Calculations on Ba₃Zn₃(TeO₆)(PO₄)₂ in No. 150 with HSE06 yield a magnetic moment of 0.0 Bohr magnetons per atom.

With a study of an altermagnet's splitting in HSE06 (with r2SCAN's k-mesh correction), we obtain for CaFeVO₅ in No. 15 an average altermagnetic splitting ⟨ΔE⟩ from HSE06 of 0.030 eV.

With r2SCAN+rVV10, we obtain for Sb₂Te₂Se in No. 11 a magnetic moment of 0.0 Bohr magnetons per atom.

With r2SCAN, we obtain for CePd6Bi in P4/mmm a volume of 17 Å³ per atom.

With HSE06, we obtain for RbSrBr3 in Cmcm a computed min. direct gap of 5.68 eV.

Calculations on CsBiF4 in P63/mmc with HSE06 yield a computed min. direct gap of 6.17 eV and a density of 5.77 g cm⁻³.

With r2SCAN, we obtain for HfNiOs₂ in No. 123 a volume of 15 Å³ per atom.

With r2SCAN+U, we obtain for K5Co2Fe3O10 in I-42d a magnetic moment of 0.0 Bohr magnetons per atom.

With r2SCAN, we obtain for Na2Li2CaP2 in R-3m a volume of 19 Å³ per atom.

Calculations on Tl₃PS₄ in No. 63 with r2SCAN yield a formation enthalpy of -0.5 eV atom⁻¹.

With PBE, we obtain for Na₂ZnSn₅ in No. 122 a volume of 30 Å³ per atom.

With r2SCAN+rVV10, we obtain for LiCuO in P4/mmm a magnetic moment of 0.0 Bohr magnetons per atom.